Simulation summary

Within MACE-MPA-0 (machine-learned potential), ZnSc2GeO6 in P-6m2 is found to have a C44 of 62.56 GPa, a Hill-averaged Poisson ratio of 0.358, a polycrystalline longitudinal sound velocity of 6.433 km s⁻¹, a v_t (polycrystal) of 3.026 km s⁻¹ and a θ_D from the mean sound velocity of 446.5 K. YLuSi2O7 in C2, monoclinic (under biaxial strain of -0.75% in the (001) plane) was studied in PBE, where its electron effective mass equals 0.49 m0.